Calculated properties

Calculations on a Ga atom (bonded to 4 O at 1.80 to 1.87 Å) in low-density non-crystalline InGaZnO4 (mass density 5.53 g/cm³) (melt-quench model no. 3, without defects) with r2SCAN with semicore states (remark: such values missed their lab check; a learned potential made the glass) yield a C_Q (e²qQ/h) of ⁷¹Ga of 15.1 MHz.
Calculations on a Ga atom (bonded to 5 O at 1.89 to 1.95 Å) in amorphous Ga-Zn mixed oxide with a molar Ga-to-Zn ratio of 5:1 (melt-quench model no. 1, without defects) with r2SCAN with semicore states (remark: such values missed their lab check; a learned potential made the glass) yield a C_Q (e²qQ/h) of ⁷¹Ga of 16.7 MHz.
Calculations on a Ga atom (bonded to 4 O at 1.81 to 1.88 Å) (the higher in coupling of 2 such) in amorphous In-Ga-Zn oxide (In:Ga:Zn = 3:1:2) (defect-free, quenched sample 7) with LAK on r2SCAN geometries (remark: such values missed their lab check; a learned potential made the glass) yield a C_Q (e²qQ/h) of ⁷¹Ga of 13.3 MHz.
With HSE06 on r2SCAN geometries, we obtain for a Ga atom (neighbours O at 1.84, 1.85, 1.85 and 1.90 Å; nearest metal Ga at 2.82 Å; 2.01 Å from the defect) at an O vacancy (charge +2; the missing O was bonded to 3 Ga; nearest metals Ga at 2.0 Å, Ga at 2.1 Å, Ga at 2.7 Å, Ga at 3.0 Å and Ga at 3.0 Å) in glassy Ga2O3 (remark: such values missed their lab check; a learned potential made the glass) a C_Q (e²qQ/h) of ⁷¹Ga of 32.0 MHz and an EFG tensor asymmetry of 0.63.
With r²SCAN, we obtain for a Ga atom (bonded to 4 O; 3.70 Å from the defect) at interstitial H (charge -1; as a hydroxyl; nearest metals In at 2.6 Å, In at 2.8 Å, In at 2.8 Å, In at 2.9 Å and Ga at 3.0 Å) in amorphous In-Ga mixed oxide with a molar In-to-Ga ratio of 3:1 (remark: such values missed their lab check; a learned potential made the glass; the structure isn't a minimum in HSE06; it may ionize in a larger cell; metals trap two of the electrons, and in HSE06 such forms are almost never as stable as charge +1; includes a lasting rearrangement of the glass) a C_Q (e²qQ/h) of ⁷¹Ga of 13.9 MHz and an EFG tensor asymmetry of 0.28.
With LAK on r2SCAN geometries, we obtain for a Ga atom (bonded to 4 O; 3.14 Å from the defect) at an O vacancy (charge +2; the missing O was bonded to 2 Ga and 1 Zn; nearest metals Zn at 2.7 Å, Ga at 2.7 Å, Ga at 3.1 Å, Zn at 3.7 Å and Ga at 3.8 Å) in amorphous Ga-Zn oxide (Ga:Zn = 1:1) (remark: such values missed their lab check; a learned potential made the glass) a C_Q (e²qQ/h) of ⁷¹Ga of 12.8 MHz.
With r²SCAN, we obtain for a Ga atom (bonded to 5 O at 1.79 to 2.02 Å) in non-crystalline In–Ga–Zn oxide with [In]:[Ga]:[Zn] = 4:2:3 (melt-quench model no. 4, without defects) (remark: such values missed their lab check; a learned potential made the glass) a C_Q (e²qQ/h) of ⁷¹Ga of -19.6 MHz and an EFG tensor asymmetry of 0.64.
Calculations on a Ga atom (bonded to 4 O; 2.95 Å from the defect) at an O vacancy holding one H (charge +1; as H on metal; the missing O was bonded to 2 Ga and 1 Zn; nearest metals Ga at 1.7 Å, Zn at 1.9 Å, Ga at 2.1 Å, Ga at 2.9 Å and In at 3.5 Å) in amorphous In-Ga-Zn oxide (In:Ga:Zn = 1:3:2) with HSE06 on r2SCAN geometries (remark: such values missed their lab check; a learned potential made the glass) yield a C_Q (e²qQ/h) of ⁷¹Ga of 11.0 MHz.
Calculations on a Ga atom (bonded to 5 O at 1.86 to 2.03 Å) in non-crystalline In–Ga–Zn oxide with [In]:[Ga]:[Zn] = 3:1:1 (melt-quench model no. 1, without defects) with LAK on r2SCAN geometries (remark: such values missed their lab check; a learned potential made the glass) yield a C_Q (e²qQ/h) of ⁷¹Ga of -13.9 MHz.
With HSE06 on r2SCAN geometries, we obtain for a Ga atom (bonded to 5 O; 2.74 Å from the defect) at an O vacancy holding one H (charge -1; as H on metal; the missing O was bonded to 1 In and 2 Ga; nearest metals Ga at 1.6 Å, Ga at 2.2 Å, In at 2.5 Å, Ga at 2.7 Å and Ga at 3.5 Å) in non-crystalline In–Ga–Zn oxide with [In]:[Ga]:[Zn] = 2:3:1 (remark: such values missed their lab check; a learned potential made the glass; it may ionize in a larger cell; metals trap two of the electrons, and in HSE06 such forms are almost never as stable as charge +1) a C_Q (e²qQ/h) of ⁷¹Ga of 10.7 MHz.
With HSE06 on r2SCAN geometries, we obtain for a Ga atom (bonded to 5 O at 1.83 to 2.00 Å) in amorphous In-Ga oxide (In:Ga = 1:2) (defect-free, quenched sample 1) (remark: such values missed their lab check; a learned potential made the glass) a C_Q (e²qQ/h) of ⁷¹Ga of -18.4 MHz.
Calculations on a Ga atom (bonded to 4 O at 1.82 to 1.89 Å) in amorphous In-Ga mixed oxide with a molar In-to-Ga ratio of 1:5 (melt-quench model no. 1, without defects) with r2SCAN with semicore states (remark: such values missed their lab check; a learned potential made the glass) yield a C_Q (e²qQ/h) of ⁷¹Ga of -15.8 MHz.
Calculations on a Ga atom (bonded to 4 O; 3.89 Å from the defect) at an O vacancy (charge +2; the missing O was bonded to 2 In, 1 Ga and 1 Zn; nearest metals In at 2.2 Å, Ga at 2.3 Å, In at 2.3 Å, Zn at 2.9 Å and Zn at 3.4 Å) in non-crystalline In–Ga–Zn oxide with [In]:[Ga]:[Zn] = 2:1:3 with LAK on r2SCAN geometries (remark: such values missed their lab check; a learned potential made the glass; includes a lasting rearrangement of the glass) yield a C_Q (e²qQ/h) of ⁷¹Ga of 21.5 MHz.
Calculations on a Ga atom (bonded to 5 O; 3.01 Å from the defect) at interstitial H (charge -1; as H on metal; nearest metals Zn at 1.8 Å, In at 1.9 Å, Zn at 2.9 Å, Ga at 3.0 Å and Zn at 3.2 Å) in non-crystalline In–Ga–Zn oxide with [In]:[Ga]:[Zn] = 1:1:2 with LAK on r2SCAN geometries (remark: such values missed their lab check; a learned potential made the glass; usually not the lowest form at this charge) yield a C_Q (e²qQ/h) of ⁷¹Ga of 24.7 MHz.
Calculations on a Ga atom (bonded to 5 O; 3.74 Å from the defect) at interstitial H (charge -1; as H on metal; nearest metals Ga at 1.6 Å, Ga at 2.0 Å, Ga at 2.8 Å, In at 3.2 Å and In at 3.2 Å) in amorphous In-Ga mixed oxide with a molar In-to-Ga ratio of 1:1 with LAK on r2SCAN geometries (remark: such values missed their lab check; a learned potential made the glass; usually not the lowest form at this charge) yield a C_Q (e²qQ/h) of ⁷¹Ga of 19.1 MHz.
With HSE06 on r2SCAN geometries, we obtain for a Ga atom (with a share of the trapped electrons; neighbours O at 1.87, 1.88 and 1.93 Å; nearest metal In at 2.56 Å; 4.06 Å from the defect) at interstitial H (charge -1; as a hydroxyl; nearest metals Zn at 2.3 Å, Ga at 2.4 Å, Zn at 2.9 Å, In at 2.9 Å and Ga at 3.0 Å) in non-crystalline In–Ga–Zn oxide with [In]:[Ga]:[Zn] = 1:2:1 (remark: such values missed their lab check; a learned potential made the glass; metals trap two of the electrons, and in HSE06 such forms are almost never as stable as charge +1; includes a lasting rearrangement of the glass) a C_Q (e²qQ/h) of ⁷¹Ga of -18.8 MHz and an EFG tensor asymmetry of 0.88.
With LAK on r2SCAN geometries, we obtain for a Ga atom (bonded to 5 O; 2.84 Å from the defect) at interstitial H (charge +1; as a hydroxyl; nearest metals Ga at 2.4 Å, In at 2.5 Å, Ga at 2.7 Å, Ga at 2.8 Å and In at 3.2 Å) in non-crystalline In–Ga–Zn oxide with [In]:[Ga]:[Zn] = 2:2:1 (remark: such values missed their lab check; a learned potential made the glass) a C_Q (e²qQ/h) of ⁷¹Ga of -12.5 MHz.
With r²SCAN, we obtain for a Ga atom (bonded to 5 O at 1.88 to 2.16 Å) in amorphous In-Ga-Zn oxide (In:Ga:Zn = 3:2:1) (defect-free, quenched sample 1) (remark: such values missed their lab check; a learned potential made the glass) a C_Q (e²qQ/h) of ⁷¹Ga of -14.9 MHz and an EFG tensor asymmetry of 0.50.
With LAK on r2SCAN geometries, we obtain for a Ga atom (bonded to 4 O at 1.82 to 1.88 Å) (the higher in coupling of 2 such) in non-crystalline In–Ga–Zn oxide with [In]:[Ga]:[Zn] = 2:1:2 (melt-quench model no. 1, without defects) (remark: such values missed their lab check; a learned potential made the glass) a C_Q (e²qQ/h) of ⁷¹Ga of -11.6 MHz.
Calculations on a Ga atom (with a share of the trapped electrons; neighbours O at 1.84, 1.93 and 1.95 Å; nearest metal Zn at 2.34 Å; 1.53 Å from the defect) at an O vacancy (charge 0; the missing O was bonded to 1 Ga and 2 Zn; nearest metals Ga at 1.5 Å, Zn at 1.6 Å, Zn at 2.6 Å, Ga at 2.9 Å and Zn at 3.7 Å) in non-crystalline In–Ga–Zn oxide with [In]:[Ga]:[Zn] = 1:3:6 with HSE06 on r2SCAN geometries (remark: such values missed their lab check; a learned potential made the glass; includes a lasting rearrangement of the glass) yield a C_Q (e²qQ/h) of ⁷¹Ga of -32.9 MHz and an EFG tensor asymmetry of 0.21.